## tetragonal Ta₂VW₃ (space group P4/mmm, No. 123), neutral antisite vanadium on the Ta sublattice, supercell size: 24 atoms
HSE06 results
DOS within ~0.4 eV of E_F: 0.693 states/eV per atom

## orthorhombic La₂Pt₃GaSi₄ (space group C222, No. 21), Ba-on-La substitution, substituted fraction x = 1/6
HISS results
DOS within ~0.4 eV of E_F: 0.269 states/eV per atom

## orthorhombic MoPt₂Si₃ (space group Pmc2₁, No. 26), neutral antisite Pt on the Si sublattice (next to 4 Mo and 2 Pt), supercell size: 24 atoms
HSE06 results
DOS within ~0.4 eV of E_F: 0.275 states/eV per atom

## monoclinic Zr₂MoN₃ (space group C2/m, No. 12)
PBEsol results
DOS within ~0.4 eV of E_F: 0.325 states/eV per atom
G_H: 171.1 GPa
Young's modulus (Voigt–Reuss–Hill average): 430.1 GPa
ν_H: 0.257
v_L (polycrystal): 8.060 km s⁻¹
polycrystalline transverse sound velocity: 4.611 km s⁻¹

## TaW2Mo2 (space group R-3m)
r2SCAN+D3(BJ)-ATM results
DOS within ~0.4 eV of E_F: 0.429 states/eV per atom

## cubic MgRhPdGa (space group F-43m, No. 216), neutral vacancy on the Mg sublattice, supercell size: 32 atoms
r2SCAN results
DOS within ~0.4 eV of E_F: 0.292 states/eV per atom

## LaFeCoB2 (space group I-4m2)
HSE06 results
remark: doubtful: the average over energy may be far from the value at the Fermi level itself, and can even change the other way
DOS within ~0.4 eV of E_F: 0.221 states/eV per atom

## orthorhombic Ca₂Rh₄InSb₃ (space group C222, No. 21)
optB88-vdW results
DOS within ~0.4 eV of E_F: 0.599 states/eV per atom